DFT results

Crystal, System, Theory, Remark, Result
pristine Ge(100) in the p(2×2) asymmetric-dimer structure, "band of the antisymmetric C-H stretch of CH2 bonded to C and N (the higher in wavenumber of 2 such; 2 modes per cell) at the reacting site after the step Hf(NEtMe)4 → Hf(NEtMe)3* + NEtMe*, cell area 1.3 nm²", PBEsol, "not checked against measurements; another conformer than in r2SCAN+rVV10; the product may have lower forms; rough, from few k-points", "infrared intensity (per cell, summed over both in-plane directions) 6.3 km/mol"
(NH2 + H)/Si(100)-(2×1) with one pair on every dimer and all pairs oriented alike along the row, "band of the Si-N stretch of NH2 bonded to Si (2 modes per cell) at the reacting site after the step N-H* + HfCl4 → N-HfCl3* + HCl, cell area 1.2 nm²", PBEsol, "not checked against measurements; the product may have lower forms; rough, from few k-points", "infrared intensity (per cell, summed over both in-plane directions) 13 km/mol"
α-cristobalite SiO2(101) with 4.9 single silanols per nm², "band of the O-H stretch of hydrogen-bonded OH bonded to Mo (one mode per cell) at the reacting site before the step O-MoCl3(OH)* + H2O → O-MoCl2(OH)2* + HCl (earlier: MoCl5 binds at O-H and loses Cl as HCl, then H2O replaces the grafted group's Cl with OH, releasing HCl), 1.6 nm² cell", r2SCAN+rVV10, not checked against measurements, "infrared intensity (per cell, field normal to the surface) 170 km/mol"
amorphous InGaZnO4 with 6.9 OH/nm², "band of the bend of OH bonded to Ga and In (the 2nd highest in wavenumber of 3 such; one mode per cell) at the reacting site before the step O-H* + AlMe3 → O-AlMe2* + CH4, cell area 1.2 nm²", r2SCAN+rVV10, "not checked against measurements; one small patch, and a learned potential made the glass", "infrared intensity (per cell, field normal to the surface) 10 km/mol"
β-Si3N4(0001) with 6.0 NH2 and 6.0 NH per nm², "band of the free N-H stretch of hydrogen-bonded NH2 bonded to Si (the higher in wavenumber of 2 such; one mode per cell) at the reacting site before the step N-H* + N-Hf(NH2)3* → (N)2Hf(NH2)2* + NH3 (earlier: HfCl4 binds at N-H and loses Cl as HCl, then NH3 replaces the grafted group's Cl with NH2, releasing HCl (three times)), 1.5 nm² cell", PBEsol, "not checked against measurements; rough, from few k-points", "infrared intensity (per cell, summed over both in-plane directions) 43 km/mol"
bare ruthenium (0001) substrate, "band of the antisymmetric C-H stretch of CH3 bonded to Al (2 modes per cell) at the reacting site after the step AlMe2(OiPr) → AlMe(OiPr)* + Me*, cell area 1.0 nm²", rev-vdW-DF2, not checked against measurements; the product may have lower forms, "infrared intensity (per cell, field normal to the surface) 1.3 km/mol"
amorphous HfO2 with 6.7 OH per nm², "band of the O-H stretch of hydrogen-bonded OH bonded to Hf (one mode per cell) at the reacting site before the step O-H* + HfCl4 → O-HfCl3* + HCl, 1.2 nm² cell", rev-vdW-DF2, "not checked against measurements; one small patch, and a learned potential made the glass", "infrared intensity (per cell, field normal to the surface) 36 km/mol"
"hydroxylated hexagonal La2O3(0001), with 10.0 OH per nm²", "band of the rock of CH3 bonded to Si (mixed with the antisymmetric Si-C stretch of CH3 bonded to Si; the lower in wavenumber of 2 such; 2 modes per cell) at the reacting site after the step O-H* + SiMe3(NMe2) → O-SiMe3* + HNMe2, 1.2 nm² cell", PBEsol, "not checked against measurements; one of several forms of this termination; the product may have lower forms; rough, from few k-points", "infrared intensity (per cell, summed over both in-plane directions) 73 km/mol"
bare Rh(111), "band of the bend of CH bonded to two C and Ru (mixed with the C-C stretch of CH bonded to two C and Ru; the 3rd highest in wavenumber of 6 such; 2 modes per cell) at the reacting site after the step RuCp2 → Ru(C5H5)* + C5H5*, 1.0 nm² cell", rev-vdW-DF2, not checked against measurements; the product may have lower forms, "infrared intensity (per cell, field normal to the surface) 0.8 km/mol"
clean Si0.75Ge0.25(001)-2×1, "band of the scissor of SiH2 bonded to Si (mixed with the scissor of SiH2 bonded to two Si; one mode per cell) at the reacting site after the step Si2H6(g) → Si2H5* + H* (at the two atoms of one dimer (bare Si and bare Si)), cell area 2.4 nm²", r2SCAN+rVV10, not checked against measurements; the product may have lower forms, "infrared intensity (per cell, field normal to the surface) 1.2 km/mol"
bare iridium (111) substrate, "band of the C-H stretch of CH bonded to two C and Pt (2 modes per cell) at the reacting site after the step Pt(MeCp)Me3 → Pt(MeCp)Me2* + Me*, cell area 1.0 nm²", r2SCAN+rVV10, "not checked against measurements; other bonds also changed, which the equation doesn't show; the product may have lower forms", "infrared intensity (per cell, field normal to the surface) 1.6 km/mol"
bare molybdenum (110) substrate, "band of the C-C stretch of CH3 bonded to C (mixed with the bend of CH bonded to two C and two Mo; C-C stretch of C bonded to three C and Mo; one mode per cell) at the reacting site after the step Pt(MeCp)Me3 → Pt(MeCp)Me2* + Me*, cell area 1.1 nm²", PBEsol, "not checked against measurements; other bonds also changed, which the equation doesn't show; the product may have lower forms", "infrared intensity (per cell, field normal to the surface) 0.1 km/mol"